1. V4Rh5, (100) film, about 8 Å thick ({110} on the underlying cubic axes), with Ir for the outermost Rh: DFT (r2SCAN) mean density of states in a window of roughly ±0.2 eV centred on EF 1.022 states/eV per atom
2. Bi2SrO4 (space group C2/m), potassium-on-strontium substitution (KSr), 1 out of 4: HLE16 total spin magnetic moment of the cell 1.001 Bohr magnetons, maximum site-projected spin moment 0.363 Bohr magnetons